When LuTiNO2 (I212121) is calculated with r²SCAN, the electron effective mass is 0.77 m0.
We ran r²SCAN on Mg5SSe4 (R3m) and found that its electron effective mass is 0.23 m0.
When monoclinic CaMg₃C₆ (Pm, monoclinic) is calculated with PBEsol+D3(BJ), the electron effective mass is 0.57 m0.
When tetragonal BaTaNO₂ (P4mm, tetragonal) is calculated with MS0, the electron effective mass is 0.52 m0.
When tetragonal AuAlSe₂ (P4₂/m, tetragonal) is calculated with r²SCAN, the electron effective mass is 0.55 m0.
We ran PBEsol on tetragonal Cs₄BaSr₃Bi₄ (I-42m, tetragonal) and found that its electron effective mass is 0.17 m0.
When hexagonal InGaBP₃ (P6₃mc, hexagonal) is calculated with GAM (remark: doubtful: the gap is so narrow that the bands may be inverted), the electron effective mass is 0.25 m0.
We ran PBEsol on monoclinic Lu₂Cu₂S₂TeSe (Cm, monoclinic) and found that its electron effective mass is 0.56 m0.